| crystal | case | method | remark | energy change of reaction from isolated reactants to adsorbed products [eV] | reaction energy from the separated reactants to the separated products [eV] | energy of desorption of the volatile product [eV] |
|---|---|---|---|---|---|---|
| Si(100)-2×1:H, with a single H on every dimer atom | reaction Si-H* + Hf(OiPr)4 → Si-Hf(OiPr)3* + iPrOH (Hf(OiPr)4 = tetraisopropoxohafnium), A = 2.36 nm² per cell | rev-vdW-DF2//r2SCAN+rVV10 | not checked against measurements | 0.06 | 0.49 | 0.43 |